Within PBEsol ΔSCF on r²SCAN+rVV10 geometries, a C atom (in a molecule with no bond to the surface; bonded to 2 H, C and Ru; one of 2 alike) of intact adsorbed (2,4-dimethylpentadienyl)(ethylcyclopentadienyl)ruthenium on OH-terminated α-cristobalite SiO2(101) bearing 4.9 single Si–OH groups per square nanometer (adsorbed at a surface density of 0.61 × 10¹⁴ per cm²) (remark: its lab check passed, but had no case like this) is found to have a core-level C 1s binding energy (from the vacuum level of the adsorbate-free surface, calibrated to one measured line) of 289.24 eV.